DFT results

Formula & Space group & Theory & Formation energy per atom [eV atom⁻¹] \\
\hline
NaMgAs & P4/nmm & r²SCAN+rVV10 & -0.78 \\
PaSe$_2$Cl & P2$_1$/m & optB86b-vdW & -1.53 \\